Computed values

A cadmium atom occupying a gold lattice site (9-fold site) in Au4SrZn6 (P-6m2) (25% Cd substitution) was studied in DFT (r2SCAN), where its ⟨d_NN⟩ (dopant site, 9-fold coordination) equals 2.708 angstrom and its relative change in volume per atom equals 2.274 %.

Within DFT (PBEsol), Bi substituting for Ba in Ruddlesden-Popper Ba2ZrO4 (I4/mmm) (1 in 10) (remark: doubtful: the result may have an error that comes from the set-up or the analysis) is found to have a ⟨d_NN⟩ (dopant site, 9-fold coordination) of 2.969 angstrom.

Sc substituting for La in LaCuO3 (R-3c) (1 in 8) was studied in DFT (r2SCAN) (remark: doubtful: the result may have an error that comes from the set-up or the analysis), where its ⟨d_NN⟩ (dopant site, 9-fold coordination) equals 2.476 angstrom.

Zr substituting for La in NaLa2FeO6 (R-3) (1 in 6) was studied in DFT (r2SCAN) (remark: doubtful: the result may have an error that comes from the set-up or the analysis), where its ⟨d_NN⟩ (dopant site, 9-fold coordination) equals 2.481 angstrom.

A gold atom occupying a copper lattice site in AgCuMg (P4/nmm) (1-in-8 replacement) was studied in DFT (PBEsol), where its ⟨d_NN⟩ (dopant site, 9-fold coordination) equals 2.705 angstrom and its relative change in volume per atom equals 1.058 %.

Cd substituting for Ag in Mg13Ag2 (P-1) (1 in 6) was studied in DFT (r2SCAN), where its ⟨d_NN⟩ (dopant site, 9-fold coordination) equals 3.006 angstrom and its relative change in volume per atom equals 1.297 %.